Simulation summary

ωB97M(2)//PBE0-D3(BJ) predicts that the gas-phase reaction HfCl3(hmds) → HfCl3 + hmds (hmds: bis(trimethylsilyl)amido) (remark: not checked against measurements) has a BDE at 298 K of 489.7 kJ mol⁻¹.

CCSD(T)//PBE0-D3(BJ) predicts that the gas-phase reaction AsMe2(SH) → AsMe2 + SH (remark: not checked against measurements) has a BDE at 298 K of 266.6 kJ mol⁻¹.

ωB97M-V//PBE0-D3(BJ) predicts that the gas-phase reaction In(C5Me5) → In + C5Me5 (remark: not checked against measurements; spin-orbit coupling is treated only roughly) has a BDE at 298 K of 272.1 kJ mol⁻¹, a ΔG (298 K, 1 bar) of 225 kJ mol⁻¹, a ΔG (500 K, 1 bar) of 193 kJ mol⁻¹ and a ΔG (700 K, 1 bar) of 161 kJ mol⁻¹.

ωB97M(2)//PBE0-D3(BJ) gives the gas-phase reaction Fe(CO)5 → Fe(CO)4 + CO (remark: this method missed its lab check; far from the other functionals; a ground state's spin is unsure) a BDE at 298 K of 254.5 kJ mol⁻¹.

ωB97M(2)//PBE0-D3(BJ) predicts that the gas-phase reaction HfCl(NMe2)3 → Hf(NMe2)3 + Cl (remark: not checked against measurements) has a BDE at 298 K of 548.3 kJ mol⁻¹.

ωB97M(2)//PBE0-D3(BJ) predicts that the gas-phase reaction In(thd) → In + thd (thd: 2,2,6,6-tetramethyl-3,5-heptanedionato) (remark: not checked against measurements; spin-orbit coupling is treated only roughly) has a BDE at 298 K of 389.2 kJ mol⁻¹.

ωB97M-V//PBE0-D3(BJ) gives the gas-phase reaction SnCl4(PMe3) → SnCl4 + PMe3 (remark: not checked against measurements) a BDE at 298 K of 80.5 kJ mol⁻¹, a ΔG (298 K, 1 bar) of 33 kJ mol⁻¹, a ΔG (500 K, 1 bar) of -1 kJ mol⁻¹ and a ΔG (700 K, 1 bar) of -34 kJ mol⁻¹.

ωB97M(2)//PBE0-D3(BJ) predicts that the gas-phase reaction Sr(OMe)2 → Sr(OMe) + OMe (remark: not checked against measurements) has a BDE at 298 K of 369.1 kJ mol⁻¹.

CCSD(T)//PBE0-D3(BJ) predicts that the gas-phase reaction IrCp(CO)(py) → IrCp(CO) + pyridine (py: pyridine) (remark: not checked against measurements; a ground state's spin is unsure) has a BDE at 298 K of 187.4 kJ mol⁻¹.

CCSD(T)//PBE0-D3(BJ) predicts that the gas-phase reaction InH2(vinyl) → InH2 + vinyl (remark: not checked against measurements) has a BDE at 298 K of 304.8 kJ mol⁻¹.

ωB97M(2)//PBE0-D3(BJ) predicts that the gas-phase reaction SiH3(NH2) → SiH3 + NH2 (remark: not checked against measurements) has a BDE at 298 K of 433.6 kJ mol⁻¹.

ωB97M(2)//PBE0-D3(BJ) gives the gas-phase reaction AlH2(NCO) → AlH2 + NCO (remark: not checked against measurements) a BDE at 298 K of 524.3 kJ mol⁻¹.